Mg2AgAlTe4 in I-42m, Ti substituting for Al, 1 in 5
functional: PBEsol
cell spin magnetic moment: 1 μ_B
maximum local spin moment: 0.887 μ_B

LaSeO3F in P21/m, (010) slab, 14.7 Å film
functional: PBEsol
remark: doubtful: the cells may differ in a second way, such as a distortion that only some of them made, so their differences needn't come from the stated change
IP: 6.61 eV

FePdSb4 in P21/c, (010) slab, 12.7 Å film
functional: r2SCAN
electronic DOS in a window of about ±0.2 eV centered on the Fermi energy: 0.374 states/eV per atom

TaNb14Mo in P4/mmm, neutral interstitial nitrogen atom (N_i), 32-atom cell
functional: HSE06
electronic DOS in a window of about ±0.4 eV centered on the Fermi energy: 0.932 states/eV per atom

TaTiSi2 in R-3m, (11-20) slab, 3.6 Å film
functional: PBEsol
surface formation energy: 2.01 J m⁻²

Ba3Ga2 in P4/mbm, neutral interstitial hydrogen atom (H_i), 40-atom cell
functional: SOGGA
electronic DOS in a window of about ±0.4 eV centered on the Fermi energy: 1.200 states/eV per atom

CaPtGe in P31m, substitutional silicon impurity at the germanium site (Si_Ge), 1 in 9
functional: MACE-MPA-0 (machine-learned potential)
ΔE_sub: 0.04 eV

RbAg2Cl3 in Immm, (010) surface, 8.2 Å film
functional: HSE06
computed E_gap: 3.71 eV

V2MoB6 in P6/mmm
functional: BLYP
electronic DOS in a window of about ±0.4 eV centered on the Fermi energy: 0.434 states/eV per atom

Mg2SnSiP4 in I-4, (100) slab, 5.8 Å film
functional: HSE06
IP: 5.25 eV

RuIrO4 in I41md, (110) surface, 11.2 Å film
functional: r2SCAN+rVV10
surface formation energy: 2.45 J m⁻²

Sc2GaSn3 in I41/amd
functional: PET-MAD-S 1.6 (machine-learned potential)
cell volume per atom: 22.2 Å³ per atom